A (100) slab of ZnInAlTe<sub>4</sub> (I-4) was studied in r²SCAN, where its E<sub>vac</sub> − E<sub>VBM</sub> equals 5.51 eV.